Cd2BeSeTe2 (space group I-4m2), (100) surface, 4.2 Å thick film by DFT (r2SCAN) → theoretical electronic band gap 2.1 eV
LuRa2SbO6 (space group Fm-3m), neutral native oxygen interstitial, 30-atom supercell, elemental reference states by DFT (PBEsol) → formation enthalpy 3.9 eV